DFT-r2SCAN predicts that YCu [Cmcm] (same cell size and shape as YAu) has a mean NN distance of 2.842 Å and an average Cu-site bond length (9 nearest neighbors) of 2.986 Å. DFT-r2SCAN predicts that AuPd2CuSn2 [P3m1] (+1% uniaxial strain along [1-100], other dimensions held) has a mean NN distance of 2.728 Å and a longest Cu bond length in the first coordination shell of 3.444 Å. DFT-HSE06 predicts that Na2AlGaTe4 [Pc] (same cell size and shape as Cu2AlGaTe4) has a mean NN distance of 2.638 Å and an average Na-site bond length (4 nearest neighbors) of 2.962 Å. DFT-HSE06 predicts that Ga2Al5P4As3 [R3m] ((10-10) in-plane biaxial strain of +1.5%, no out-of-plane cell relaxation) has a mean NN distance of 2.413 Å, a shortest bond length from As to its first coordination sphere of 2.440 Å and a longest As bond length in the first coordination shell of 2.488 Å. DFT-HSE06 predicts that titanite-type CaGe2O5 [C2/c] (+1.8% shear strain between [100] and [010]) has a mean NN distance of 1.835 Å, a shortest bond length from Ca to its first coordination sphere of 2.288 Å and a longest Ca bond length in the first coordination shell of 2.515 Å. DFT-r2SCAN gives Ti3N2O [C2/m] (on the lattice of Ti3C2O) a mean NN distance of 2.107 Å and an average N-site bond length (6 nearest neighbors) of 2.113 Å. DFT-PBEsol gives Y2MnPt4As3 [P-4m2] (same cell size and shape as Y2MnNi4As3) a mean NN distance of 2.437 Å and an average distance from the Pt site to its first coordination shell of 2.363 Å. DFT-PBEsol predicts that WNi7 [Fm-3m] (uniaxial ε_[111] = +2.4%, ε⊥ = 0) has a mean NN distance of 2.495 Å, a shortest bond length from W to its first coordination sphere of 2.495 Å and a longest W bond length in the first coordination shell of 2.535 Å. DFT-r2SCAN gives TaTi [P4/nmm] ((100) in-plane biaxial strain of +3%, no out-of-plane cell relaxation) a mean NN distance of 2.864 Å, a shortest bond length from Ta to its first coordination sphere of 2.844 Å and a longest Ta bond length in the first coordination shell of 3.459 Å. DFT-r2SCAN gives Ta2W3Mo2 [R-3m] ((0001) in-plane biaxial strain of +2%, no out-of-plane cell relaxation) a mean NN distance of 2.750 Å, a shortest bond length from Ta to its first coordination sphere of 2.748 Å and a longest Ta bond length in the first coordination shell of 3.238 Å. DFT-r2SCAN predicts that L12 NbRu3 [Pm-3m] (uniaxial ε_[110] = +2.4%, ε⊥ = 0) has a mean NN distance of 2.740 Å, a shortest bond length from Nb to its first coordination sphere of 2.740 Å and a longest Nb bond length in the first coordination shell of 2.806 Å. DFT-r2SCAN predicts that rock-salt YSe [Fm-3m] (+1.6% uniaxial strain along [001], other dimensions held) has a mean NN distance of 2.880 Å, a shortest bond length from Y to its first coordination sphere of 2.880 Å and a longest Y bond length in the first coordination shell of 2.926 Å. r2SCAN+rVV10 predicts that PdGeS2Se [C2/m] ((010) in-plane biaxial strain of +1.5%, no out-of-plane cell relaxation) has a mean NN distance of 2.287 Å, a shortest bond length from Se to its first coordination sphere of 2.384 Å and a longest Se bond length in the first coordination shell of 2.442 Å. DFT-r2SCAN predicts that Ba2Fe2O7 [Fd-3m] (same cell size and shape as Ba2Ru2O7) has a mean NN distance of 2.074 Å and an average Fe-site bond length (6 nearest neighbors) of 1.984 Å. DFT-r2SCAN predicts that Ti2VNi3 [R-3m] (+2% uniaxial strain along [1-100], other dimensions held) has a mean NN distance of 2.496 Å, a shortest bond length from Ni to its first coordination sphere of 2.375 Å and a longest Ni bond length in the first coordination shell of 2.448 Å. DFT-r2SCAN predicts that Ca2PdAu3Cd2 [P3m1] (same cell size and shape as Ca2PdAu3In2) has a mean NN distance of 2.877 Å and an average Cd-site bond length (6 nearest neighbors) of 2.834 Å.